First-principles data

Au2P4Pb3Zn2 (#164) by PET-OMat-S (machine-learned potential) -> mean atomic volume 22.2 Å³/atom
MnCoHfSi2 (I-4m2) by LDA -> mean atomic volume 13.1 Å³/atom
Ge7Si (#115), -1% uniaxial deformation along [100] by r2SCAN -> mean atomic volume 22.3 Å³/atom
Mg3Nb2O8 (#12) by PBEsol -> mean atomic volume 11.8 Å³/atom